First-principles data

The F–Si complex (FC–SiC) in 4H-silicon carbide (4H, q = 0, S = 1/2, C(k)–C(k) sites, approx. C1 symmetry) was studied in hybrid DFT (HSE06), where its summed spin population Σρ(C) equals 0.25 electrons, its summed spin population Σρ(F) equals 0.06 electrons and its summed spin population Σρ(Si) equals 0.68 electrons.
Within r2SCAN+rVV10, an N atom (in C6H16NSi; bonded to 2 C and Si) of reacted SiH3(NiPr2) (split into C6H16ClNSi (with Cl from the slab, with no bond to the surface) and H (on Ge)) on Si$_{0.5}$Ge$_{0.5}$(100)(2×1) surface with one chlorine atom bonded to each end of every dimer (surface coverage 0.82 nm⁻²) (remark: one random arrangement of the alloy; other products may be lower) is found to have a minimum bond distance r$_{min}$(N–C) of 1.47 angstrom, a N-C bond length (max) of 1.48 angstrom, an interatomic distance between bonded N and Si atoms of 1.70 angstrom and a z − z(top heavy atom of the adsorbate-free surface) of 3.1 angstrom.